| formula | system | functional | remark | net Bader charge per unit area of the lower WSi2 [e/nm²] | net Bader charge per area of the graphene [e/nm²] | net Bader charge per area of the upper WSi2 [e/nm²] |
|---|---|---|---|---|---|---|
| C11b WSi2(110) / one sheet of graphene / C11b WSi2(110) junction | listed from the bottom up, matched at 4:13:4 surface cells, strained by up to 1.2%, each crystal's close-packed rows turned from the last one's by 16° then 16°, taking the sheet's zigzag rows | r2SCAN+rVV10 | an idealized interface; a lower structure may exist | 0.4 | -0.8 | 0.4 |